Calculated properties

Ba5Zn4Ga (P4/mmm) was studied in r2SCAN meta-GGA, where its energy of formation equals -0.2 eV per atom.
Within GGA-PBEsol, Mg₄Ga₂N (I4₁/amd, no. 141) is found to have an energy of formation of -0.4 eV per atom.
Fe₄RhPd₄ (I4/mmm, no. 139) was studied in r2SCAN meta-GGA, where its energy of formation equals -0.1 eV per atom.
L21 YPd₂Sn was studied in HSE06 hybrid DFT (remark: doubtful: it includes the strain energy of another functional's geometry), where its energy of formation equals -1.1 eV per atom.
CrZrCN (R3m, no. 160) was studied in DFT-LDA (remark: not the ground state; doubtful: it includes the strain energy of another functional's geometry), where its energy of formation equals -0.9 eV per atom.
Sc₂AlN (P6₃/mmc, no. 194) was studied in BLYP, where its energy of formation equals -1.2 eV per atom.
CuMnBiSe3 (P21/m) was studied in MACE-MPA-0 (machine-learned potential) (remark: not the ground state), where its energy of formation equals -0.3 eV per atom.
Within GGA-PBEsol, AuIn8Bi2 (C2/m) is found to have an energy of formation of 0.0 eV per atom.
Within HSE06 hybrid DFT, Pb₆STeSe₄ (Cm, no. 8) is found to have an energy of formation of -0.6 eV per atom.
Within HSE06 hybrid DFT, Hf5Fe4Pd (P4/mmm) (remark: doubtful: it includes the strain energy of another functional's geometry) is found to have an energy of formation of 0.0 eV per atom.
spinel NiRh₂S₄ was studied in optB88-vdW, where its energy of formation equals -0.7 eV per atom.
IrCuB (Fdd2, no. 43) was studied in GGA-PBEsol, where its energy of formation equals -0.2 eV per atom.
HfCuZn (P6̄2m, no. 189) was studied in vdW-DF3-opt2 (remark: doubtful: it includes the strain energy of another functional's geometry), where its energy of formation equals -0.3 eV per atom.
Within DFT-LDA, CaIr2B2 (Fddd) (remark: doubtful: it includes the strain energy of another functional's geometry) is found to have an energy of formation of -0.7 eV per atom.
Within HSE06+D3(BJ), Ti₃Se₂ (I4/mmm, no. 139) (remark: doubtful: it includes the strain energy of another functional's geometry) is found to have an energy of formation of -1.1 eV per atom.
CGeSi₃ (Imm2, no. 44) was studied in HSE06 hybrid DFT (remark: doubtful: it includes the strain energy of another functional's geometry), where its energy of formation equals 0.2 eV per atom.